formula  theory  remark  BDE(0 K) [eV]
VI2 → VI + I (gas phase)  r²SCAN-D4//ωB97X-D3(BJ)  not checked against measurements  3.33